First-principles data

At the r2SCAN+rVV10 level, a top Mn atom (originally bonded to 5 Cl) carrying 2 PMe3 on MnCl2 surface with (10-14) orientation (surface unit cell of 1.58 nm²) (remark: a state may be metastable) shows a Bader charge of the Mn atom of 1.25 e, a total Bader charge of the ligands of 0.35 e, an outward displacement of the Mn atom of 1.42 Å, a length of the Mn atom's shortest bond to the surface of 2.46 Å and a number of the Mn atom's remaining bonds to the surface of 2.

According to r²SCAN, a manganese-on-zinc substitution in B4 zinc oxide has a Bader charge of the Mn atom (defect charge +3) of 1.97 e, a Bader charge of the Mn atom (defect charge +2) of 1.87 e, a Bader charge of the Mn atom (defect charge +1) of 1.71 e and a Bader charge of the Mn atom (defect charge 0) of 1.43 e.